{"compound": "amorphous Si3N4 with 4.3 NH2 and 4.3 NH per 100 Å² of surface", "system": "reaction Mo(CO)6 → Mo(CO)5* + CO at a full inhibitor layer of butanoic acid (bound by nPrCOOH + NH2* → C4H7O2* + NH3; 4.3 per nm²), less one molecule per cell,, 1.16 nm² supercell", "method": "optB88-vdW//r2SCAN+rVV10", "remark": "not checked against measurements; an unconfirmed saddle; its edge-sharing tetrahedra may be unusually reactive; one patch of a glass that a learned potential made; the slab has a lower form", "ΔE‡ relative to the separated reactants [eV]": 0.90, "activation energy Ea referenced to the adsorbed state [eV]": 1.72, "transition-state destabilization by the inhibitor (positive if raised), inhibited minus uninhibited surface at their respective best sites [eV]": 0.48}
{"compound": "W(110) (clean surface)", "system": "reaction Ru(EtCp)2 → C14H17Ru* + H* (by C-H scission; Ru(EtCp)2 = bis(ethylcyclopentadienyl)ruthenium) at a full inhibitor layer of aniline (bound by aniline → C6H6N* + ½ H2; 2.0 per nm²), less one molecule per cell,, 1.48 nm² supercell", "method": "rev-vdW-DF2//r2SCAN+rVV10", "remark": "not checked against measurements", "ΔE‡ relative to the separated reactants [eV]": -2.57, "activation energy Ea referenced to the adsorbed state [eV]": 0.38, "transition-state destabilization by the inhibitor (positive if raised), inhibited minus uninhibited surface at their respective best sites [eV]": 0.89, "energy change of reaction from isolated reactants to adsorbed products [eV]": -3.47}
{"compound": "a-SiO2 (4.1 OH/nm²)", "system": "reaction O-[C4H12NSi]* + Hf(MeCp)2Me(OMe) → O-Hf(MeCp)2(OMe)* + [C4H12NSi]Me (Hf(MeCp)2Me(OMe) = methoxo(methyl)bis(methylcyclopentadienyl)hafnium) at a full inhibitor layer of bis(dimethylamino)dimethylsilane (bound by SiMe2(NMe2)2 + H* → SiC4H12N* + C2H7N; 2.1 per nm²), 1.45 nm² supercell", "method": "optB88-vdW//r2SCAN+rVV10", "remark": "not checked against measurements; a higher saddle may lie on the way; an unconfirmed saddle; one patch of a glass that a learned potential made; the slab has a lower form", "ΔE‡ relative to the separated reactants [eV]": 1.60, "activation energy Ea referenced to the adsorbed state [eV]": 2.88}
{"compound": "Ru(0001) (clean surface)", "system": "reaction [C5H6O2]H* + Ru(EtCp)(dmpd) → [C5H6O2]Ru(EtCp)* + Hdmpd (Ru(EtCp)(dmpd) = (2,4-dimethylpentadienyl)(ethylcyclopentadienyl)ruthenium) at a full inhibitor layer of acetylacetone (enol) (bound by Hacac → C5H7O2* + ½ H2; 2.5 per nm²), less one molecule per cell,, 1.57 nm² supercell", "method": "optB88-vdW//r2SCAN+rVV10", "remark": "not checked against measurements", "ΔE‡ relative to the separated reactants [eV]": 1.04, "activation energy Ea referenced to the adsorbed state [eV]": 2.21, "energy change of reaction from isolated reactants to adsorbed products [eV]": 0.11, "overall energy change of reaction from isolated reactants to isolated products [eV]": 1.55}
{"compound": "a-Al2O3 (7.2 OH/nm²)", "system": "reaction [C6H6N]* + MoO2Cl2 → Cl* + [C6H6N]MoO2Cl at a full inhibitor layer of aniline (bound by aniline + OH* → C6H6N* + H2O; 4.5 per nm²), 1.11 nm² supercell", "method": "HSE06-D3(BJ)//r2SCAN+rVV10", "remark": "not checked against measurements; from a constrained structure, not a true saddle; one patch of a glass that a learned potential made; the constraint may raise the top; the slab has a lower form", "ΔE‡ relative to the separated reactants [eV]": 1.01, "activation energy Ea referenced to the adsorbed state [eV]": 1.39}